Simulation summary

Formula & Space group & Case & Theory & Result \\
\hline
Ta2WAl3 & R-3m & - & rev-vdW-DF2 & density of states N(E) averaged over approximately EF ± 0.2 eV 0.617 states/eV per atom \\
B2 CoTi & Pm-3m, #221 & (110)-plane biaxial strain: +3%, cell clamped out of plane & LDA & density of states N(E) averaged over approximately EF ± 0.2 eV 1.410 states/eV per atom; mean Fermi velocity ⟨vF⟩ 3.061 10⁵ m/s; largest local spin magnetic moment μ_spin 0.000 μ_B \\